Calculated properties

hybrid DFT (HSE06) run on zinc-blende GaP (space group F-43m), Au on Ga's site, charge -1, spin 1/2, about Cs symmetry, nucleus: Ga with 4 P at 2.32 to 2.37 Å, 5.95 Å from the atom with the most spin (remark: the isotropic part lacks core polarization) finished: isotropic ⁶⁹Ga hyperfine coupling a = 36.5 MHz, axial ⁶⁹Ga hyperfine coupling b (A∥ = a + 2b) = 4.12 MHz
DD-PBE0 on HSE06 geometries run on beta-Ga2O3, (Fe_Ga + Sn_Ga) complex, charge +1, spin 5/2, on the Ga site with 6 O at a mean 2.00 Å and the Ga site with 6 O at a mean 2.00 Å, about C1 symmetry, nucleus: Ga with 4 O at 1.83 to 1.86 Å, 3.26 Å from the atom with the most spin (remark: the isotropic part lacks core polarization) finished: isotropic ⁶⁹Ga hyperfine coupling a = 4.76 MHz, axial ⁶⁹Ga hyperfine coupling b (A∥ = a + 2b) = 0.78 MHz
PBEsol on HSE06 geometries run on wurtzite GaN (space group P63mc), Cd on Ga's site next to Fe on Ga's site, charge 0, spin 2, about C1 symmetry, nucleus: Ga with 4 N at 1.93 to 1.98 Å, 3.18 Å from the atom with the most spin (remark: the isotropic part lacks core polarization) finished: isotropic ⁶⁹Ga hyperfine coupling a = 14.6 MHz, axial ⁶⁹Ga hyperfine coupling b (A∥ = a + 2b) = 1.77 MHz
r²SCAN on HSE06 geometries run on zinc-blende GaAs (space group F-43m), Au on Ga's site, charge +1, spin 3/2, about C3v symmetry, nucleus: Ga with 4 As at 2.45 to 2.46 Å, 4.03 Å from the atom with the most spin, mean of 6 alike (remark: the ground state is unsure; the isotropic part lacks core polarization; in a test radical the isotropic part was over 25% off the all-electron value) finished: isotropic ⁶⁹Ga hyperfine coupling a = -6.74 MHz, axial ⁶⁹Ga hyperfine coupling b (A∥ = a + 2b) = 1.75 MHz
DD-PBE0 on HSE06 geometries run on ordered Hf0.5Zr0.5O2 (space group Pc, monoclinic), (Ga_Hf + Ga_Hf) complex, polar orthorhombic phase, Hf and Zr in alternate (001) planes, charge -1, spin 1/2, about C1 symmetry, nucleus: Ga with 6 O at 1.90 to 2.16 Å, part of the defect, 1.9 Å from the atom with the most spin (remark: this charge is never the stable one; the isotropic part lacks core polarization) finished: isotropic ⁶⁹Ga hyperfine coupling a = -109 MHz, axial ⁶⁹Ga hyperfine coupling b (A∥ = a + 2b) = 1.05 MHz
DD-PBE0 on HSE06 geometries run on wurtzite AlN (space group P63mc), Ga on Al's site next to interstitial H, charge 0, spin 1/2, about Cs symmetry, nucleus: Ga with 4 N at 1.94 to 1.95 Å, part of the defect, 2.46 Å from the atom with the most spin (remark: this charge is never the stable one; the isotropic part lacks core polarization) finished: isotropic ⁶⁹Ga hyperfine coupling a = 18.7 MHz, axial ⁶⁹Ga hyperfine coupling b (A∥ = a + 2b) = 1.36 MHz